Computed values

HgBaKSb in P4/nmm, tetragonal by r2SCAN -> density 5.63 g/cm3, ΔE vs. competing phases 8 meV per atom, crystal binding energy relative to isolated atoms 2.28 eV per atom